Simulation summary

formula	space group	system	functional	result	experiment
CrSBr	#59	-	DFT-PBE	D_calc 3.52 g/cm^3; energy relative to the most stable decomposition products -6 meV per atom; atomization energy per atom 3.63 eV atom⁻¹	density = 4.148 g/cm³ (single crystal, 100 K, single-crystal XRD)
LiNbO3-type FeInO3	-	-	DFT-r2SCAN	calculated minimum direct band gap 1.84 eV	-
Zr3Pd4Cd intermetallic	#229	-	DFT-r2SCAN	calculated bandgap energy 0.0 eV	-
lutetium platinum silver boride LuPt6AgB2	#191	-	DFT-r2SCAN	incompressibility 205 GPa	-
Ba2Cd(BO3)2	#166	-	DFT-r2SCAN	calculated minimum direct band gap 3.94 eV	-
UBr2Cl	#11	-	r2SCAN+rVV10	ΔHf -2.0 eV atom⁻¹	UBr2Cl (phase not stated): formation enthalpy = -750.6 kJ/mol (single crystal, 298.15 K, solution calorimetry)
TiTeI	P63mc	-	r2SCAN+rVV10	ΔHf -0.8 eV atom⁻¹	-
ordered Hg0.5Cd0.5S	#115	-	DFT-r2SCAN	D_calc 6.07 g/cm^3; energy relative to the most stable decomposition products 15 meV per atom	-
Li3(CO3)F	#186	-	DFT-r2SCAN	D_calc 2.19 g/cm^3; energy relative to the most stable decomposition products 115 meV per atom; atomization energy per atom 4.91 eV atom⁻¹	-
Mo2Fe3As	P63/mmc	-	DFT-r2SCAN	maximum on-site magnetic moment 2.65 Bohr magnetons; magnetization 0.00 T; magnitude of the spin polarization at the Fermi level 0.0 %; energetic preference for ferromagnetism over the lowest-lying alternative ordering -5 meV per magnetic atom	-
vanadium beryllium boride V5Be2B4	#71	-	DFT-r2SCAN	average volume per atom 9 Å³/atom	-
lithium iron oxide Li3Fe2O5	#12	-	r2SCAN+U	calculated bandgap energy 0.0 eV	-
MnPdF6	P-31c	-	r2SCAN+U	ΔHf -2.1 eV atom⁻¹	-
nickel fluoride NiF	#119	-	DFT-r2SCAN	ΔHf -0.9 eV atom⁻¹	-
Sc2O(OH)2Br2·H2O	#2	-	r2SCAN+rVV10	D_calc 3.21 g/cm^3; atomization energy per atom 4.74 eV atom⁻¹	-
lanthanum bismuth titanium oxide La2Bi2Ti3O12	#139	-	DFT-r2SCAN	calculated minimum direct band gap 2.75 eV	-
Na2FeIO6	P21/c	-	r2SCAN+U	maximum on-site magnetic moment 4.01 Bohr magnetons; magnetization 0.00 T; energetic preference for ferromagnetism over the lowest-lying alternative ordering -36 meV per magnetic atom	-
zinc nickel oxide ZnNi2O4	#91	-	r2SCAN+U	D_calc 5.95 g/cm^3; energy relative to the most stable decomposition products 7 meV per atom	-
Cs2LiLaBi2 intermetallic	#115	-	DFT-r2SCAN	D_calc 5.25 g/cm^3; energy relative to the most stable decomposition products 2 meV per atom; atomization energy per atom 2.72 eV atom⁻¹	-
manganese iron fluoride MnFeF8	#12	-	r2SCAN+U	average volume per atom 12 Å³/atom	-
Y12Pd2Cd3 intermetallic	#139	-	DFT-r2SCAN	magnetic moment 0.1 μ_B/atom	-
iron osmium oxide FeOsO4	#109	transition: Néel	r2SCAN+U linear response	mean-field T_N from linear-response exchange constants 751 K	-
Cr2O3F	#9	-	r2SCAN+U	maximum on-site magnetic moment 2.14 Bohr magnetons; magnetization 0.98 T; magnitude of the spin polarization at the Fermi level 100 %; energetic preference for ferromagnetism over the lowest-lying alternative ordering 50 meV per magnetic atom	-
NaSr2IO6	#14	-	DFT-PBE	average volume per atom 14 Å³/atom	-
RbLiMoO4	P63	-	DFT-PBE	magnetic moment 0.0 μ_B/atom	-
strontium ytterbium hafnium oxide SrYbHf2O6	#146	-	r2SCAN+rVV10	magnetic moment 0.0 μ_B/atom	-
thallium palladium fluoride TlPdF3	#227	-	DFT-r2SCAN	ΔHf -1.6 eV atom⁻¹	-
rubidium copper ruthenium oxide RbCuRu2O6	#63	-	r2SCAN+rVV10	magnetic moment 0.0 μ_B/atom	-
LiEuScTe3	Cmcm	-	r2SCAN+rVV10	D_calc 5.90 g/cm^3; energy relative to the most stable decomposition products 54 meV per atom; atomization energy per atom 4.16 eV atom⁻¹	-
cesium platinum oxide CsPt2O4	#88	-	DFT-PBEsol	D_calc 8.24 g/cm^3; DOS at EF 0.52 per eV per atom	-
ScCr2Al4	I4/mmm	-	DFT-r2SCAN	maximum on-site magnetic moment 2.83 Bohr magnetons; magnetization 0.00 T; magnitude of the spin polarization at the Fermi level 0.0 %; energetic preference for ferromagnetism over the lowest-lying alternative ordering -242 meV per magnetic atom	-
AlN2Cl3	P63mc	-	r2SCAN+D4	magnetic moment 0.0 μ_B/atom	-